Calculated properties

BaCF (No. 12), carbon-site phosphorus (P_C), substituted fraction x = 1/8 by r2SCAN → total spin moment per cell 1 μ_B, maximum spin magnetic moment on a single atom 0.220 μ_B
Al4GaIn3N8 (No. 156), neutral missing aluminum atom (v_Al) (site 2 of 4), supercell of 48 atoms by r2SCAN (remark: doubtful: the moment doesn't fit the electron count, so bands are partly filled on this k-mesh) → total spin moment per cell 2.87 μ_B, maximum spin magnetic moment on a single atom 0.611 μ_B
MgPbSSe (P-6m2), P substituting for S (next to 6 Mg), 1 in 8 by M08-SO → total spin moment per cell 1 μ_B, maximum spin magnetic moment on a single atom 0.303 μ_B
CuKTe (No. 194), copper-site lead (Pb_Cu), substituted fraction x = 1/8 by LDA (remark: doubtful: the moment doesn't fit the electron count, so bands are partly filled on this k-mesh) → total spin moment per cell 0.667 μ_B, maximum spin magnetic moment on a single atom 0.414 μ_B
Ni2LiIO6 (No. 146), neutral missing iodine atom (v_I), supercell of 40 atoms by PBEsol (remark: doubtful: the run may have ended in a false, metastable or unconverged electronic or spin state) → total spin moment per cell 3 μ_B
3R-MoS2 (R3m), Rh substituting for Mo, 14.3% Rh by rVV10 → total spin moment per cell 0.993 μ_B, maximum spin magnetic moment on a single atom 0.263 μ_B
Cr2PbK2O8 (No. 166), neutral missing oxygen atom (v_O) (site 1 of 2), supercell of 26 atoms by r2SCAN+rVV10 → total spin moment per cell 2 μ_B, maximum spin magnetic moment on a single atom 1.554 μ_B
rhodium bromide (RhBr3), bromine-site sulfur (S_Br) in a sheet, substituted fraction x = 1/24 by PBEsol → total spin moment per cell 1 μ_B, maximum spin magnetic moment on a single atom 0.373 μ_B
PdU2S4 (No. 43), palladium-site copper (Cu_Pd), substituted fraction x = 1/4 by PBEsol+SOC (remark: doubtful: the moment doesn't fit the electron count, so bands are partly filled on this k-mesh) → total spin moment per cell 14.29 μ_B, maximum spin magnetic moment on a single atom 1.722 μ_B, largest orbital moment magnitude on any atom 2.166 μ_B
TiPd2Zn3 (P4mm), Li substituting for Zn (next to 5 Pd, 1 Ti and 8 Zn), 1 in 12 by r2SCAN (remark: doubtful) → total spin moment per cell 3.12 μ_B
Ruddlesden-Popper Al2Sm2SrO7, neutral missing oxygen atom (v_O) (site 1 of 3), supercell of 48 atoms by PBEsol → total spin moment per cell 42 μ_B, maximum spin magnetic moment on a single atom 5.110 μ_B
CaOBr (No. 12), neutral missing calcium atom (v_Ca), supercell of 24 atoms by LDA (remark: doubtful: the moment doesn't fit the electron count, so bands are partly filled on this k-mesh) → total spin moment per cell 0.974 μ_B, maximum spin magnetic moment on a single atom 0.203 μ_B